DFT results

1. transition state for gas-phase ligand exchange between SiCl(CH3)3 and AlCl3 to give SiCl2(CH3)2 and Al(CH3)Cl2, singlet path: ωB97X-D3(BJ) modulus of the imaginary frequency ω‡ 228 cm⁻¹, Hirshfeld fragment charge (first reactant) 0.14 e
2. transition state of the gas-phase reaction MoOF4 + SiF(OH)(OSiH3)2 → MoO(OSiF(OSiH3)2)F3 + HF, singlet path; second reactant: a molecular model of a silanol beside a fluoride; surface modeled: silica: ωB97X-V modulus of the imaginary frequency ω‡ 694 cm⁻¹, Hirshfeld fragment charge (first reactant) 0.00 e
3. the transition state of the gas-phase silylation Ru(dmpd)2 + SiH4 → Ru(SiH3)(dmpd) + Hdmpd, singlet path; Hdmpd: 2,4-dimethyl-1,3-pentadiene, dmpd: 2,4-dimethylpentadienyl: ωB97X-D3(BJ) modulus of the imaginary frequency ω‡ 720 cm⁻¹, length of the additional Ru-H bond between the two reactants 1.59 angstrom, bond order (Mayer) of the additional Ru···H bonding interaction between the reactants 0.47, length of the additional C-Si bond between the two reactants 2.62 angstrom, bond order (Mayer) of the additional C···Si bonding interaction between the reactants 0.17, Hirshfeld fragment charge (first reactant) 0.17 e
4. the transition state of the gas-phase reaction Mo(MeCp)(CO)(NO) + HOSiH2OSiH2OH → MoH(OSiH2OSiH2OH)(MeCp)(CO)(NO), singlet path; second reactant: a molecular model of a pair of neighbouring silanols; surface modeled: silica: ωB97X-D3(BJ) modulus of the imaginary frequency ω‡ 1338 cm⁻¹, length of the additional C-H bond between the two reactants 1.72 angstrom, bond order (Mayer) of the additional C···H bonding interaction between the reactants 0.21, Hirshfeld fragment charge (first reactant) 0.22 e
5. gas-phase transition state [HfCl4···SiF(OH)(OSiH3)2]‡ leading to Hf(OSiF(OSiH3)2)Cl3 + HCl, singlet path; second reactant: a molecular model of a silanol beside a fluoride; surface modeled: silica: ωB97X-D3(BJ) (remark: another of the model's groups binds in the highest saddle, which may lie too low) modulus of the imaginary frequency ω‡ 550 cm⁻¹, length of the additional Hf-O bond between the two reactants 2.36 angstrom, bond order (Mayer) of the additional Hf···O bonding interaction between the reactants 0.27, Hirshfeld fragment charge (first reactant) 0.01 e
6. the transition state of the gas-phase oxidative addition Rh(C2H4)(acac) + CH3CH2I → Rh(C2H4)(C2H5)(acac)I, singlet path; acac: acetylacetonate: ωB97X-D3(BJ) modulus of the imaginary frequency ω‡ 302 cm⁻¹, Hirshfeld fragment charge (first reactant) -0.06 e
7. transition state of the gas-phase reaction MoO2Br2 + SiH3OH → MoO(OSiH3)(OH)Br2, singlet path; second reactant: a molecular model of a lone silanol, in its smallest model; surface modeled: silica: ωB97X-D3(BJ) modulus of the imaginary frequency ω‡ 1414 cm⁻¹, Hirshfeld fragment charge (first reactant) 0.05 e
8. transition state of the gas-phase reaction MoCp2 + SiH3OH → MoH(OSiH3)Cp2, singlet path; second reactant: a molecular model of a lone silanol, in its smallest model; surface modeled: silica: ωB97X-D3(BJ) modulus of the imaginary frequency ω‡ 1280 cm⁻¹, Hirshfeld fragment charge (first reactant) 0.19 e
9. the transition state of the gas-phase protolysis BCl3 + NH3 → BCl2NH2 + HCl, singlet path: ωB97X-D3(BJ) modulus of the imaginary frequency ω‡ 1012 cm⁻¹, Hirshfeld fragment charge (first reactant) -0.27 e
10. transition state of the gas-phase reaction Ru(C2H5)Cp(CO) + SiH3NHSiH3 → RuH(N(SiH3)2)(C2H5)Cp(CO), singlet path; second reactant: a molecular model of an imide bridge; surface modeled: silicon nitride: ωB97X-D3(BJ) modulus of the imaginary frequency ω‡ 953 cm⁻¹, Hirshfeld fragment charge (first reactant) 0.29 e
11. TS for gas-phase activation of NH3 by RhCl(PF3)2 via oxidative addition to form RhH(NH2)Cl(PF3)2, singlet path: ωB97X-D3(BJ) modulus of the imaginary frequency ω‡ 878 cm⁻¹, Hirshfeld fragment charge (first reactant) 0.08 e
12. transition state of the gas-phase silylation Ir(Me-amd)(CO)2 + SiH4 → Ir(SiH3)(CO)2 + HMe-amd, singlet path, step 2 of 2; HMe-amd: N,N'-dimethylacetamidine, Me-amd: N,N'-dimethylacetamidinate: ωB97X-D3(BJ) modulus of the imaginary frequency ω‡ 700 cm⁻¹, length of the additional Ir-H bond between the two reactants 1.72 angstrom, bond order (Mayer) of the additional Ir···H bonding interaction between the reactants 0.47, Hirshfeld fragment charge (first reactant) 0.04 e